- In$_4$GeS$_4$ (Pa$\bar{3}$, no. 205), (111)-oriented surface: DFT (r2SCAN) (remark: may be polar) surface energy 0.65 J/m2
- anti-bixbyite Ca$_3$N$_2$, (211)-oriented surface: DFT (r2SCAN) (remark: may be polar) surface energy 1.11 J/m2
- Li3Ni4SbO8 (I4/mmm), (001) surface: DFT (r2SCAN) surface energy 0.95 J/m2
- MgCdZn2Se4 (I-42m), (110) surface: DFT (r2SCAN) surface energy 0.43 J/m2
- Si2BP (I-42d), (101) surface: DFT (r2SCAN) (remark: may be polar) surface energy 1.73 J/m2
- Sc$_2$Pt (Pnma, no. 62), (001)-oriented surface: DFT (r2SCAN) surface energy 1.36 J/m2
- CrFe3 (Pm-3m), (110) surface: DFT (r2SCAN) surface energy 2.37 J/m2
- orthorhombic Fe$_3$B, (100)-oriented surface: DFT (r2SCAN) surface energy 2.93 J/m2
- Ti$_4$Ni$_4$Ge$_7$ (I4/mmm, no. 139), (301)-oriented surface, no spin: DFT (PBEsol) surface energy 1.67 J/m2
- Rh$_4$InAs$_3$ (Pm, no. 6), (011)-oriented surface: DFT (r2SCAN) surface energy 1.19 J/m2
- SC16 GaAs (Pa$\bar{3}$, no. 205), (312)-oriented surface: DFT (r2SCAN) surface energy 0.63 J/m2; vs experiment: GaAs (zinc-blende, F-43m): surface energy = 0.86 J/m² ((110) face)
- Ti$_{10}$Ga$_3$Sb$_3$ (P$\bar{6}$2m, no. 189), (11$\bar{2}$2)-oriented surface: DFT (r2SCAN) surface energy 1.66 J/m2
- Cu$_4$Mo$_5$O$_{17}$ (P$\bar{1}$, no. 2), (100)-oriented surface: DFT (r2SCAN) surface energy 0.36 J/m2
- K$_2$HgSnSe$_4$ (I$\bar{4}$2m, no. 121), (211)-oriented surface: DFT (r2SCAN) surface energy 0.34 J/m2
- Sr$_3$CoNbO$_7$ (Aea2, no. 41), (001)-oriented surface: DFT (r2SCAN) (remark: may be polar) surface energy 0.81 J/m2
- Fe3GaAl2 (Pmmm), (110) surface: DFT (r2SCAN) surface energy 1.74 J/m2
- Be3Al2Si6O18 (P6/mcc), (10-11) surface: DFT (r2SCAN) surface energy 1.68 J/m2
- Li$_2$CaGeSe$_4$ (I$\bar{4}$2m, no. 121), (110)-oriented surface: DFT (r2SCAN) surface energy 0.40 J/m2
- Pt$_4$Si (P4/nmm, no. 129), (112)-oriented surface: DFT (r2SCAN) surface energy 1.72 J/m2
- Cd$_2$Ge$_2$As$_3$N (C2, no. 5), (101)-oriented surface: DFT (r2SCAN) surface energy 0.61 J/m2
- In$_3$CrO$_6$ (Ia$\bar{3}$, no. 206), (110)-oriented surface: DFT (r2SCAN) surface energy 1.39 J/m2
- Li$_4$Fe$_3$GaO$_8$ (R$\bar{3}$m, no. 166), (01$\bar{1}$5)-oriented surface: DFT (r2SCAN) (remark: may be polar) surface energy 1.14 J/m2
- LiAuSe2 (C2/m), (10-1) surface: r2SCAN+rVV10 surface energy 0.35 J/m2
- CuAlTeSe (Cc), (010) surface: r2SCAN+rVV10 surface energy 0.52 J/m2